DFT results

Calculations on Ge on Si's site next to interstitial C in diamond cubic Si (space group Fd-3m) (charge -1, spin 1/2, about Cs symmetry, nucleus: Si with 4 Si at 2.36 to 2.43 Å, 5.72 Å from the atom with the most spin) with DD-PBE0 on HSE06 geometries yield a Voronoi spin population of the atom of 0.037 electrons.